Computed values

| crystal | system | method | remark | result |
|---|---|---|---|---|
| dissociation of adsorbed CH3OH into CH3O* and H* on Ru(0001) bearing 1.3 2,4-dimethylpentadienyl per nm² | 1.59 nm² cell, dmpd: 2,4-dimethylpentadienyl | RPBE//rev-vdW-DF2 | not checked against measurements | reaction energy (each species adsorbed separately) -0.42 eV |
| an extra Co atom in amorphous SiO2 of ordinary density, built by bond switching | charge -1, Fermi level at mid-gap, mean over cells' lowest sites | r²SCAN | not checked against measurements; the glass is a bond-switching model | solution energy (against bulk Co) 4.90 eV; solution energy (against a free Co atom) 0.28 eV |